compound & space group & case & theory & result \\
\hline
Ca1 Se4 Sn3 & Pm-3m & - & r²SCAN & largest normal-mode wavenumber at the simulation cell's Brillouin-zone center 173.6 cm^-1 \\
AlGe3C3N & Pm & - & HSE06 & average volume per atom 11.6 Å³ per atom \\
Se1 Te2 Zn3 & P6$_3$mc & - & Stillinger-Weber (force field) & bulk modulus B 69 GPa \\
Cl4 Cs2 F2 Se1 & I4/mmm & +1.5% uniaxial strain along [110] & PBEsol & strain energy per atom 0.250 meV per atom; tension-positive uniaxial stress 0.189 GPa \\